DFT results

- decomposition of surface-bound MoO2F2 to surface-bound MoO2F and fluorine adatom on Mo(111): harmonic transition-state theory on rev-vdW-DF2 (remark: this method missed its lab check on barriers; no saddle, as the path falls straight to the products) log10 of the rate constant of the forward reaction in s⁻¹ at 200 °C 10.2, log10 of the rate constant of the forward reaction in s⁻¹ at 300 °C 10.7, log10 of the rate constant of the forward reaction in s⁻¹ at 400 °C 11.0, log10 of the reverse rate constant in s⁻¹ at 300 °C, per site at unit coverages 6.8, log10 of the reactive uptake coefficient per gas-surface collision at T = 300 °C 0.0
- reaction RhCp(CO)2* + O* → Rh(CO)2* + cyclo[CH(O)CHCHCHCH]* on Rh(111): harmonic transition-state theory on optB88-vdW//rev-vdW-DF2 (remark: the same calculation in rev-vdW-DF2 missed its lab check on barriers; only an estimate, as no saddle converged) base-10 logarithm of the per-site forward rate constant in s⁻¹ at 200 °C and unit coverages -7.5, base-10 logarithm of the per-site forward rate constant in s⁻¹ at 300 °C and unit coverages -4.0, base-10 logarithm of the per-site forward rate constant in s⁻¹ at 400 °C and unit coverages -1.6, log10 of the reverse rate constant in s⁻¹ at 300 °C, per site at unit coverages -0.3
- surface reaction CH2NH_ads → CH2_ads + NH_ads over Ir(111): harmonic transition-state theory on r2SCAN+rVV10//rev-vdW-DF2 (remark: the same calculation in rev-vdW-DF2 missed its lab check on barriers) log10 of the rate constant of the forward reaction in s⁻¹ at 200 °C -1.0, log10 of the rate constant of the forward reaction in s⁻¹ at 300 °C 1.6, log10 of the rate constant of the forward reaction in s⁻¹ at 400 °C 3.4, log10 of the reverse rate constant in s⁻¹ at 300 °C, per site at unit coverages -0.6, log10 of the reactive uptake coefficient per gas-surface collision at T = 300 °C 0.0
- reaction Ru(chd)(CO)3* + O* → Ru(CO)3* + cyclo[CH(O)CH2CH2CHCHCH]* on Ru(0001) precovered with 7.5 O per nm², 1.59 nm² cell, chd: 1,3-cyclohexadiene: harmonic transition-state theory on RPBE//rev-vdW-DF2 (remark: the barrier may be too high, as the path starts above the reactants' lowest state; only an estimate, as no saddle converged; may be too fast, as any rise to the separated fragments isn't counted) base-10 logarithm of the per-site forward rate constant in s⁻¹ at 200 °C and unit coverages -17.7, base-10 logarithm of the per-site forward rate constant in s⁻¹ at 300 °C and unit coverages -11.9, base-10 logarithm of the per-site forward rate constant in s⁻¹ at 400 °C and unit coverages -7.8
- cyclo[CCCH2CCHCHCHCH]* → CH2CCHCHCHCHCC* on Si-terminated PtSi(011) (b < a < c): harmonic transition-state theory on optB88-vdW//rev-vdW-DF2 (remark: the same calculation in rev-vdW-DF2 missed its lab check on barriers) log10 of the rate constant of the forward reaction in s⁻¹ at 200 °C 9.6, log10 of the rate constant of the forward reaction in s⁻¹ at 300 °C 10.5, log10 of the rate constant of the forward reaction in s⁻¹ at 400 °C 11.1, base-10 logarithm of the reverse reaction rate constant in s⁻¹ at 300 °C 5.1
- the reaction COOH* → CO2* + H* on Al/Ni-terminated NiAl(110): harmonic transition-state theory on rev-vdW-DF2 (remark: this method missed its lab check on barriers) log10 of the rate constant of the forward reaction in s⁻¹ at 200 °C 4.5, log10 of the rate constant of the forward reaction in s⁻¹ at 300 °C 5.9, log10 of the rate constant of the forward reaction in s⁻¹ at 400 °C 6.9, log10 of the reverse rate constant in s⁻¹ at 300 °C, per site at unit coverages 1.5
- CHCHCHCH_ads → CHCHCHC_ads + H_ads on silicon-terminated tetragonal MoSi2(112): harmonic transition-state theory on rev-vdW-DF2 (remark: this method missed its lab check on barriers) log10 of the rate constant of the forward reaction in s⁻¹ at 200 °C 5.6, log10 of the rate constant of the forward reaction in s⁻¹ at 300 °C 7.0, log10 of the rate constant of the forward reaction in s⁻¹ at 400 °C 7.9, log10 of the reverse rate constant in s⁻¹ at 300 °C, per site at unit coverages 3.4
- the reaction Ti(CH3)(NH3)Cl3* → Ti(CH3)Cl3* + NH3* on N/Ti-terminated TiN(100): harmonic transition-state theory on optB88-vdW//rev-vdW-DF2 (remark: the same calculation in rev-vdW-DF2 missed its lab check on barriers; only an estimate, as no saddle converged) log10 of the rate constant of the forward reaction in s⁻¹ at 200 °C 7.2, log10 of the rate constant of the forward reaction in s⁻¹ at 300 °C 8.5, log10 of the rate constant of the forward reaction in s⁻¹ at 400 °C 9.5
- surface reaction CH3NH_ads → CH3_ads + NH_ads at the Co/Si-terminated (110) surface of CoSi2: harmonic transition-state theory on RPBE//rev-vdW-DF2 log10 of the rate constant of the forward reaction in s⁻¹ at 200 °C -8.6, log10 of the rate constant of the forward reaction in s⁻¹ at 300 °C -4.8, log10 of the rate constant of the forward reaction in s⁻¹ at 400 °C -2.1, log10 of the reverse rate constant in s⁻¹ at 300 °C, per site at unit coverages -8.0
- ring opening of adsorbed cyclo[CCCHCHCH] to adsorbed CCHCHCHC on Si-terminated TaSi2(10-12): harmonic transition-state theory on rev-vdW-DF2 (remark: this method missed its lab check on barriers; the surface itself rearranges) log10 of the rate constant of the forward reaction in s⁻¹ at 200 °C 2.7, log10 of the rate constant of the forward reaction in s⁻¹ at 300 °C 4.8, log10 of the rate constant of the forward reaction in s⁻¹ at 400 °C 6.2
- elementary step NH3(ads) + Br(ads) → NH2(ads) + HBr(ads) on C54-TiSi2(111) with Si termination: harmonic transition-state theory on rev-vdW-DF2 (remark: this method missed its lab check on barriers) base-10 logarithm of the per-site forward rate constant in s⁻¹ at 200 °C and unit coverages 2.2, base-10 logarithm of the per-site forward rate constant in s⁻¹ at 300 °C and unit coverages 4.0, base-10 logarithm of the per-site forward rate constant in s⁻¹ at 400 °C and unit coverages 5.3, log10 of the reverse rate constant in s⁻¹ at 300 °C, per site at unit coverages 9.7
- CNH2_ad → CNH_ad + H_ad on Al-terminated γ-TiAl (110): harmonic transition-state theory on rev-vdW-DF2 (remark: this method missed its lab check on barriers) log10 of the rate constant of the forward reaction in s⁻¹ at 200 °C 2.2, log10 of the rate constant of the forward reaction in s⁻¹ at 300 °C 4.1, log10 of the rate constant of the forward reaction in s⁻¹ at 400 °C 5.5, log10 of the reverse rate constant in s⁻¹ at 300 °C, per site at unit coverages -0.2